[HSE06 on r²SCAN geometries] amorphous indium gallium zinc oxide with an atomic ratio of In:Ga:Zn = 3:1:2, O atom (bonded to 1 In and 2 Zn; to 2 In and 2 Zn without the defect; 2.65 Å from the defect) at an O vacancy (charge +2; the missing O was bonded to 3 In and 1 Zn; nearest metals Zn at 1.9 Å, In at 2.3 Å, In at 2.4 Å, In at 2.6 Å and In at 3.4 Å) (remark: such values missed their lab check; a learned potential made the glass; includes a lasting rearrangement of the glass): ¹⁷O C_Q = -3.68 MHz